Compound & Symmetry & Case & Functional & Remark & Result \\
\hline
intermetallic NpPd₅Al₂ & I4/mmm, #139 & In_Al, In doping level: 25% & r²SCAN+SOC & not the ground state & DOS near EF (about ±0.4 eV) 0.442 states/eV per atom; total spin magnetic moment of the cell 6.797 μ_B; maximum atom-resolved spin moment 3.488 μ_B; max. abs. orbital moment on a single atom 1.801 μ_B \\
Ni3In & Pm-3m & Mn substituting for In, 1 in 8 & HSE06 & - & DOS near EF (about ±0.4 eV) 0.326 states/eV per atom; total spin magnetic moment of the cell 16.16 μ_B; maximum atom-resolved spin moment 3.946 μ_B \\
Sc5S7 & C2/m & neutral S vacancy (site 4 of 4), 36-atom cell & LDA & - & DOS near EF (about ±0.4 eV) 0.345 states/eV per atom \\
Cu₃AsSe₄ & P-43m, #215 & P_Se, P doping level: 25% & AM05 & - & DOS near EF (about ±0.4 eV) 0.463 states/eV per atom \\